Calculated properties

Within r2SCAN+rVV10, trigonal Sn3ZrSe6Te2 (space group No. 156) (in the ZrPt3Se6Te2 lattice) is found to have a mean distance to the nearest neighbour of 2.705 Å and a mean distance from the Sn site to its 6 nearest neighbours of 2.734 Å.